First-principles data

- LaZnPS (R-3m), neutral phosphorus vacancy defect, 32-atom simulation cell: r²SCAN calculated largest Eg near the Fermi energy 0.744 eV, calculated HOMO-LUMO gap 0.000 eV